DFT results

monoclinic ordered Sc$_{0.25}$Ga$_{0.75}$N (Cm) by DFT-r2SCAN => ρ$_{calc}$ 5.31 g/cc, energy above the convex hull of competing phases 135 meV/atom, atomization energy per atom 4.86 eV atom⁻¹
tetragonal TaNb$_{4}$C$_{4}$ (I4/m) by DFT-r2SCAN => ρ$_{calc}$ 9.02 g/cc, energy above the convex hull of competing phases 40 meV/atom, atomization energy per atom 7.77 eV atom⁻¹, N(E$_{F}$) 0.34 per eV per atom
orthorhombic TiFeGe$_{2}$ (Pbam) by DFT-r2SCAN => ρ$_{calc}$ 7.18 g/cc, energy above the convex hull of competing phases 31 meV/atom, atomization energy per atom 4.63 eV atom⁻¹, N(E$_{F}$) 0.50 per eV per atom
hexagonal AcPt$_{2}$In (P6$_{3}$/mmc) by DFT-r2SCAN => ρ$_{calc}$ 12.80 g/cc, energy above the convex hull of competing phases 48 meV/atom, atomization energy per atom 5.32 eV atom⁻¹, N(E$_{F}$) 0.41 per eV per atom
cubic BaSrZnTeO$_{6}$ (F$\bar{4}$3m) by DFT-r2SCAN => ρ$_{calc}$ 6.54 g/cc, energy above the convex hull of competing phases 24 meV/atom, atomization energy per atom 4.66 eV atom⁻¹
Tc3Si (Immm) by DFT-r2SCAN => ρ$_{calc}$ 9.90 g/cc, energy above the convex hull of competing phases 32 meV/atom, atomization energy per atom 6.15 eV atom⁻¹, N(E$_{F}$) 0.63 per eV per atom [experiment: Tc3Si (phase not stated): density 9.822 g/cm³ (X-ray)]
tetragonal BiZr$_{2}$O$_{2}$ (I4/mmm) by DFT-r2SCAN => ρ$_{calc}$ 8.63 g/cc, energy above the convex hull of competing phases 66 meV/atom, atomization energy per atom 6.22 eV atom⁻¹, N(E$_{F}$) 0.30 per eV per atom
monoclinic Ag$_{2}$CdSnSe$_{3}$S (Pc) by r²SCAN+rVV10 => ρ$_{calc}$ 5.57 g/cc, energy above the convex hull of competing phases 8 meV/atom, atomization energy per atom 3.19 eV atom⁻¹
triclinic Al$_{7}$Ru$_{8}$IrO$_{32}$ (P$\bar{1}$) by DFT-r2SCAN => ρ$_{calc}$ 5.96 g/cc, energy above the convex hull of competing phases 14 meV/atom, atomization energy per atom 5.48 eV atom⁻¹
Zr15SnO32 (P1) by r²SCAN0 => ρ$_{calc}$ 6.24 g/cc, energy above the convex hull of competing phases 24 meV/atom
triclinic Lu$_{17}$Al$_{6}$OsO$_{36}$ (P1) by DFT-r2SCAN => ρ$_{calc}$ 8.82 g/cc, energy above the convex hull of competing phases 77 meV/atom, atomization energy per atom 6.97 eV atom⁻¹
triclinic Cu$_{23}$PdO$_{24}$ (P$\bar{1}$) by r²SCAN+U => ρ$_{calc}$ 6.22 g/cc, energy above the convex hull of competing phases 4 meV/atom
monoclinic C$_{5}$H$_{9}$ON (P2$_{1}$/c) by r²SCAN+rVV10 => ρ$_{calc}$ 1.36 g/cc, energy above the convex hull of competing phases 107 meV/atom, atomization energy per atom 4.47 eV atom⁻¹
monoclinic CdZr(AsO$_{4}$)$_{2}$ (C2/m) by DFT-r2SCAN => ρ$_{calc}$ 4.75 g/cc, energy above the convex hull of competing phases 33 meV/atom, atomization energy per atom 4.89 eV atom⁻¹
La11CeAu12Bi16 (P-4) by HSEsol => ρ$_{calc}$ 11.42 g/cc, energy above the convex hull of competing phases -4 meV/atom
monoclinic AlWO$_{4}$ (C2/m) by DFT-r2SCAN => ρ$_{calc}$ 7.69 g/cc, energy above the convex hull of competing phases -16 meV/atom, atomization energy per atom 6.53 eV atom⁻¹ [experiment: density 7.69 g/cm³ (single crystal)]